Task: estimate the r²SCAN+D4 result for a neutral Cs vacancy in elpasolite Cs₂NaBiCl₆ (30 atoms/cell).
Answer: net spin moment of the cell 1 μB and largest spin moment on one atom 0.063 μB

Q: What does DFT (PBEsol) give for a Bi substitutional on Ti in SrTiF₆ in Fm-3m, no. 225 (site fraction 1/4)?
A: The net spin moment of the cell is 1 μB and the largest spin moment on one atom is 0.236 μB.

Task: estimate the HSE06 hybrid DFT result for a neutral Ba vacancy in BaMg₂S₃ in Immm, no. 71 (30 atoms/cell) (remark: doubtful).
Answer: net spin moment of the cell 2 μB

Task: estimate the DFT (PBEsol) result for a neutral O vacancy in La₂NiTiO₆ in R-3, no. 148 (30 atoms/cell) (remark: not the ground state).
Answer: net spin moment of the cell 4.001 μB and largest spin moment on one atom 1.371 μB